Simulation summary

Mn₂AlZn (space group P4/mmm, tetragonal) by PET-OMat-S (machine-learned potential) → E_mix (ref. MnAl and MnZn, both Pm-3m) 17.90 meV per atom